crystal & space group & method & average Sr Bader charge [e] & average Rh Bader charge [e] & average Pd Bader charge [e] & average Ge Bader charge [e] \\
\hline
tetragonal SrRhPdGe$_2$ & I$\bar{4}$m2 & DFT (r2SCAN) & 1.41 & -0.61 & -0.56 & -0.12 \\